Calculated properties

Calculations on a neutral As-on-Li antisite in K2LiAs [Cmcm] (32-atom cell, from the pure elements) with GAM (remark: doubtful: it includes the strain energy of another functional's geometry) yield a formation energy E_f of 0.19 eV.
Calculations on RbNbCl₆ [R-3] with DFT (PBEsol) (remark: doubtful) yield an electron effective mass of 1.85 m₀.
Calculations on the (101) surface of Au4Cu [I4/mmm] (5.7 Å film) with DFT-LDA yield a D(E) averaged from about 0.2 eV below to about 0.2 eV above E_F of 0.279 states/eV per atom.
Calculations on Cs2ZnCl5 [P4/mmm] with r2SCAN meta-GGA yield a ΔH_f of -1.58 eV/atom.
Calculations on Mg₃AuZn₂ [P4/mmm] with DFT (PBEsol) (remark: without LO-TO splitting) yield a top zone-centre optical mode of 268 cm-1.
Calculations on a neutral vacant silver site (Va_Ag) (site 3 of 4) in Ag₉Al₂Sn [P4/mmm] (24-atom cell, chemical potentials of the pure elements) with r2SCAN-L (remark: doubtful: it includes the strain energy of another functional's geometry) yield a formation energy E_f of 0.63 eV.
With DFT-LDA, we obtain for the (101) facet of ScAgAs₂ [P4/nmm] (10.7 Å slab) (remark: doubtful: it includes the strain energy of another functional's geometry) a surface energy of 1.25 J m-2.
With DFT-LDA, we obtain for the (010) facet of Cu₇Zn₂Ga₂ [Imm2] (16.2 Å slab) (remark: doubtful: it includes the strain energy of another functional's geometry) a surface energy of 1.88 J m-2.
With SG4, we obtain for indium-site magnesium (Mg_In) (4-fold site) in Ni₃In₇ [Im-3m] (1/28 substitution) (remark: doubtful: it includes the strain energy of another functional's geometry) a substitution energy of 0.04 eV.
With DFT (PBEsol), we obtain for the (100) facet of CaCu₉Cd₂ [P4/mbm] (12.4 Å slab) a D(E) averaged from about 0.2 eV below to about 0.2 eV above E_F of 0.313 states/eV per atom.
With HSEsol, we obtain for the (110) facet of MgAg₈Sn₂ [C2/m] (7.9 Å slab) (remark: doubtful: it includes the strain energy of another functional's geometry) a surface energy of 1.06 J m-2.
With AM05, we obtain for Sr₂ZnP₂ [Ibam] an electron effective mass of 0.65 m₀.